Calculated properties

compound & case & method & remark & log10 of the rate constant of crossing the barrier in s⁻¹ (from the adsorbed state, 800 °C) & log10 of the rate constant of crossing the barrier in s⁻¹ (from the adsorbed state, 1000 °C) \\
\hline
otherwise hydrogen-covered silicon (001)-(2×1) surface & reaction H2O(g) → OH* + H* (dissociative adsorption) at the two atoms of one dimer (bare Ge and bare Ge), surface cell area 2.36 nm² & transition-state theory on rev-vdW-DF2//r2SCAN+rVV10 & r2SCAN+rVV10 missed its lab check on barriers & 9.3 & 9.7 \\